Task: estimate the HISS result for a single Cl-for-O substitution in a low-density model of amorphous InGaZnO₄ at 4.75 g/cm³ (at the oxygen position bound to zinc at 1.95, 2.00 and 2.05 Å and to indium at 2.06 Å before defect formation) (remark: a learned potential made the glass; not checked against measurements; one site in one model; one of its charges may have a lower form; includes a lasting rearrangement of the glass).
Answer: (+/−) charge transition level below the CBM -0.03 eV

Task: estimate the r²SCAN result for V_O in a-In-Ga-Zn-O (In:Ga:Zn = 1:1:2) (site average) (remark: a learned potential made the glass; not checked against measurements; the RPA puts such levels lower in energy; some of its traps are shallow in r2SCAN, and may ionise in a larger cell).
Answer: (2+/0) charge transition level below the CBM -0.18 eV